We ran mTASK on an aluminum dopant on a carbon site in rhombohedral BaCN2 (on 1 of 12 sublattice sites) and found that its total spin moment per cell is 1.001 μ_B and its largest on-site spin moment is 0.407 μ_B.

When a neutral Y vacancy (site 2 of 2) in Y2In3Al3N8 in P-4 (32-atom cell) is calculated with r2SCAN meta-GGA, the total spin moment per cell is 3 μ_B and the largest on-site spin moment is 0.571 μ_B.

When an arsenic dopant on a selenium site (site 7 of 7) in Mg3Se7Zn4 in R3m (on 1 of 21 sublattice sites) is calculated with optB88-vdW (remark: doubtful: the moment doesn't fit the electron count, so bands are partly filled on this k-mesh), the total spin moment per cell is 0.842 μ_B and the largest on-site spin moment is 0.477 μ_B.

We ran MS1 on a neutral S vacancy (site 1 of 7) in Hf3ZrS7Se in Pm (24-atom cell) (remark: doubtful: the moment doesn't fit the electron count, so bands are partly filled on this k-mesh) and found that its total spin moment per cell is 1.689 μ_B and its largest on-site spin moment is 0.250 μ_B.

We ran MS1 on an antimony dopant on a selenium site (3-fold site) in BaCd2Cs2Se4 in C2/m (on 1 of 12 sublattice sites) and found that its total spin moment per cell is 0.999 μ_B and its largest on-site spin moment is 0.250 μ_B.

When a neutral sulfur vacancy in Mn3S2Sn2 in R-3m (28-atom supercell) is calculated with DFT-LDA (remark: doubtful: the moment doesn't fit the electron count, so bands are partly filled on this k-mesh), the total spin moment per cell is 20.77 μ_B and the largest on-site spin moment is 2.041 μ_B.

When neutral antisite lanthanum on the thallium sublattice (site 1 of 2) in I6LaRbTl2 in R3 (30-atom supercell) is calculated with r2SCAN+D3(BJ)-ATM, the total spin moment per cell is 2 μ_B and the largest on-site spin moment is 0.475 μ_B.

When a silicon dopant on a nitrogen site (site 1 of 5) in Al2BGa2N5 in Imm2 (Si doping level: 10%) is calculated with SCAN+rVV10 (remark: doubtful), the total spin moment per cell is 1.033 μ_B and the largest on-site spin moment is 0.352 μ_B.